DFT results

## GaCu2La (R-3m, No. 166)
mBEEF results
formation energy per atom: -0.40 eV/atom

## Ca2CrO4 (I4/mmm)
GGA-PBEsol results
volume: 11.4 A^3/atom

## C4H12F4O2S2Sn2 (P-1, No. 2), 1.5 GPa
r²SCAN+D3(BJ)-ATM results
computed band-gap energy: 4.35 eV

## Ni5InP (P4/mmm)
r²SCAN results
density of states within about 0.2 eV of the Fermi energy: 0.218 states/eV per atom
G_VRH: 81.95 GPa
VRH Young's modulus: 214.8 GPa
second-order elastic constant C11: 278.3 GPa
second-order elastic constant C12: 163.9 GPa
second-order elastic constant C13: 130.0 GPa

## CO2 (Pbcn), at 1.5 GPa
vdW-DF3-opt2 results
computed band-gap energy: 6.46 eV

## AlB4N5 (Imm2, No. 44)
HSE results
computed band-gap energy: 4.69 eV

## stannite ZnCu2GeS4 (I-42m, No. 121), [001], [100] shear strain component = +4.5%
revPBE0 results
threshold energy for strong absorption (10 per micrometer): 3.131 eV
R(589 nm): 21.46 %
index of refraction n for 589 nm light: 2.726
extinction coefficient k at 589 nm: 0.000
index of refraction n for 193 nm light: 2.679
extinction coefficient k at 193 nm: 1.619
observed: unstrained ZnCu2GeS4 (phase not stated): refractive index 2.65 (at 886 nm, at photon energy 1.4 eV)

## Al5PAs3Sb (Imm2)
r²SCAN results
G_VRH: 42.92 GPa
VRH Young's modulus: 107.8 GPa
Hill-averaged Poisson ratio: 0.256
empirically predicted hardness HV: 6.481 GPa
longitudinal sound speed in the polycrystalline material: 6.020 km/s

## SnTi2PbO6 (Amm2, No. 38), uniaxially strained by -1.5% along [100], zero transverse strain
HSE results
computed lowest direct band-gap energy E_dir: 2.574 eV
strain energy per atom: 2.313 meV atom⁻¹
uniaxial stress (tension positive): -2.992 GPa

## BiIn4S3 (I4/mmm, No. 139), 1.5 GPa
r²SCAN+D3(BJ)-ATM+SOC results
density of states within about 0.2 eV of the Fermi energy: 0.349 states/eV per atom

## AlHf7C2N2 (Pmm2, No. 25), 4 GPa
GGA-PBEsol results
density of states within about 0.4 eV of the Fermi energy: 0.478 states/eV per atom

## NiFeF6 (R-3, No. 148), 4 GPa
r²SCAN results
lattice constant a: 4.740 Å
lattice constant c: 13.14 Å
theoretical density: 4.453 g/cm3
nearest-neighbor distance averaged over all atoms: 1.881 Å
minimum distance from Ni to its nearest neighbors: 1.887 Å
maximum first-shell Ni–neighbour separation r_max: 1.887 Å

## Zn2TlRbP2 (P-3m1, No. 164)
GGA-PBEsol results
bulk modulus: 44 GPa

## inverse perovskite InLa3N
r²SCAN results
density of states within about 0.2 eV of the Fermi energy: 0.439 states/eV per atom

## SiSe2 (P-3m1)
SevenNet-0 (machine-learned potential) results
remark: doubtful: it includes the strain energy of another functional's geometry
formation energy per atom: -0.34 eV/atom
observed: SiSe2 (phase not stated): formation enthalpy -177.6 kJ/mol (single crystal, 298.15 K, fluorine combustion calorimetry)

## Al2Ga3Zr3 (Pmmm, No. 47)
PET-OMat-S (machine-learned potential) results
volume: 18.5 A^3/atom

## InIr4Ca2Ge3 (P-4m2, No. 115), uniaxially strained by -3.6% along [001], zero transverse strain
GGA-PBEsol results
remark: doubtful
density of states within about 0.2 eV of the Fermi energy: 0.432 states/eV per atom

## InAlAsSb (Pmmn)
N12 results
density of states within about 0.2 eV of the Fermi energy: 0.395 states/eV per atom

## Au2Na2SeS5 (C2, No. 5)
TPSS results
remark: doubtful: it includes the strain energy of another functional's geometry
formation energy per atom: -0.30 eV/atom

## In4BP5 (R3m, No. 160)
optB88-vdW results
remark: doubtful: it includes the strain energy of another functional's geometry
formation energy per atom: 0.00 eV/atom

## MgMnMo2O8 (P2)
HSE results
minimum distance from O to its nearest neighbors: 1.763 Å
maximum first-shell O–neighbour separation r_max: 2.183 Å

## Be3Hg2Se3Te2 (Cm, No. 8)
MACE-MPA-0 (machine-learned potential) results
lowest q = 0 optical phonon frequency ν_opt (minus sign if imaginary): 27.01 cm-1

## CdHg3S4 (R3m)
Stillinger-Weber (force field) results
volume: 25.1 A^3/atom

## Cu3SrBa2As3 (R32, No. 155), under uniaxial strain of +0.5% in the [11-20] direction
r²SCAN results
strain averaged over the two transverse directions: -0.109 %